Simulation summary

When the beryllium interstitial (Be(i)) in Ga2MoO6 (space group P4_2/mnm) is calculated with DFT (r2SCAN), the single-atom beryllium binding energy in the host is 4.06 eV, the lattice volume expansion due to a single beryllium interstitial is 12.8 Å³ and the Δμ_tot of the cell upon incorporation of a single Be atom is 2 Bohr magnetons.
When interstitial Be in Zr4AlC3 (space group P63/mmc) is calculated with DFT (r2SCAN), the single-atom beryllium binding energy in the host is 0.59 eV, the lattice volume expansion due to a single beryllium interstitial is 0.1 Å³ and the Δμ_tot of the cell upon incorporation of a single Be atom is 0.00 Bohr magnetons.
We ran DFT (r2SCAN) on interstitial Be in NdNi6Ge4 (space group P-6m2) (remark: 4f moments left out) and found that its single-atom beryllium binding energy in the host is -1.51 eV, its lattice volume expansion due to a single beryllium interstitial is 14.6 Å³ and its Δμ_tot of the cell upon incorporation of a single Be atom is 0.00 Bohr magnetons.
We ran DFT (r2SCAN) on interstitial Be in Pd3Te4 (space group C2/m) and found that its single-atom beryllium binding energy in the host is -0.60 eV, its lattice volume expansion due to a single beryllium interstitial is 11.4 Å³ and its Δμ_tot of the cell upon incorporation of a single Be atom is 0.00 Bohr magnetons.
When the beryllium interstitial (Be(i)) in GeSiTi (space group C2/c) is calculated with DFT (r2SCAN), the single-atom beryllium binding energy in the host is -1.04 eV, the lattice volume expansion due to a single beryllium interstitial is 10.3 Å³ and the Δμ_tot of the cell upon incorporation of a single Be atom is 0.00 Bohr magnetons.
When interstitial Be in Zr6In2N (space group Fm-3m) is calculated with DFT (r2SCAN) (remark: with a doubt in its output), the single-atom beryllium binding energy in the host is -0.63 eV.
When the beryllium interstitial (Be(i)) in WC-type NNb is calculated with DFT (r2SCAN), the single-atom beryllium binding energy in the host is -2.28 eV, the lattice volume expansion due to a single beryllium interstitial is 6.2 Å³ and the Δμ_tot of the cell upon incorporation of a single Be atom is 0.00 Bohr magnetons.
We ran DFT (r2SCAN) on the beryllium interstitial (Be(i)) in orthorhombic Lu2O12W3 and found that its single-atom beryllium binding energy in the host is -0.82 eV, its lattice volume expansion due to a single beryllium interstitial is -22.8 Å³ and its Δμ_tot of the cell upon incorporation of a single Be atom is 0.00 Bohr magnetons.
When interstitial Be in TiS (space group P63/mmc) is calculated with DFT (r2SCAN), the single-atom beryllium binding energy in the host is -1.57 eV, the lattice volume expansion due to a single beryllium interstitial is 5.0 Å³ and the Δμ_tot of the cell upon incorporation of a single Be atom is 0.00 Bohr magnetons.
When the beryllium interstitial (Be(i)) in C6CoN6Y (space group P6_3/mmc) is calculated with DFT (r2SCAN) (remark: with the framework broken), the single-atom beryllium binding energy in the host is -0.88 eV.
When interstitial Be in Pt3Si2 (space group Cmcm) is calculated with DFT (r2SCAN), the single-atom beryllium binding energy in the host is 0.11 eV, the lattice volume expansion due to a single beryllium interstitial is 6.1 Å³ and the Δμ_tot of the cell upon incorporation of a single Be atom is 0.00 Bohr magnetons.
When the beryllium interstitial (Be(i)) in OZr3 (space group R-3c) is calculated with DFT (r2SCAN), the single-atom beryllium binding energy in the host is -1.54 eV, the lattice volume expansion due to a single beryllium interstitial is 10.7 Å³ and the Δμ_tot of the cell upon incorporation of a single Be atom is 0.00 Bohr magnetons.
When the beryllium interstitial (Be(i)) in Ti3P-type Nb3Si is calculated with DFT (r2SCAN), the single-atom beryllium binding energy in the host is -1.34 eV, the lattice volume expansion due to a single beryllium interstitial is 9.3 Å³ and the Δμ_tot of the cell upon incorporation of a single Be atom is 0.00 Bohr magnetons.
When the beryllium interstitial (Be(i)) in ordered Hf0.5Ti0.5Pd3 (space group P6_3/mmc) is calculated with DFT (r2SCAN), the single-atom beryllium binding energy in the host is -1.18 eV, the lattice volume expansion due to a single beryllium interstitial is 11.9 Å³ and the Δμ_tot of the cell upon incorporation of a single Be atom is 0.00 Bohr magnetons.
When the beryllium interstitial (Be(i)) in Hf3OZr6 (space group Cmc2_1) is calculated with DFT (r2SCAN), the single-atom beryllium binding energy in the host is -1.45 eV, the lattice volume expansion due to a single beryllium interstitial is 11.3 Å³ and the Δμ_tot of the cell upon incorporation of a single Be atom is 0.00 Bohr magnetons.
When the beryllium interstitial (Be(i)) in BiDyPt (space group F-43m) is calculated with DFT (r2SCAN) (remark: 4f moments left out), the single-atom beryllium binding energy in the host is -2.79 eV, the lattice volume expansion due to a single beryllium interstitial is 6.4 Å³ and the Δμ_tot of the cell upon incorporation of a single Be atom is 0.00 Bohr magnetons.